Task: estimate the LAK on r²SCAN geometries result for a Zn atom (bonded to 4 O; 3.57 Å from the defect) at interstitial H (charge -1; as H on metal; nearest metals Zn at 1.6 Å, Zn at 1.9 Å, Zn at 2.7 Å, Ga at 2.9 Å and Zn at 3.3 Å) in amorphous 1:3:6 indium-gallium-zinc oxide (remark: such values missed their lab check; a learned potential made the glass; usually not the lowest form at this charge; includes a lasting rearrangement of the glass).
Answer: quadrupole coupling C_Q of ⁶⁷Zn 34.8 MHz

Task: estimate the r²SCAN+rVV10 result for the reaction Ti(OiPr)4 → Ti(OiPr)3* + OiPr* (dissociative adsorption) on bare α-Al2O3(0001) (1.37 nm² cell) (remark: charges from the smooth valence density).
Answer: total Bader charge of the atoms that came from the gas (with the products adsorbed) -0.38 e